DFT results

Cd2AuIrH2 (P4/mmm) | r²SCAN | net magnetic moment μ: 0.00 μB per atom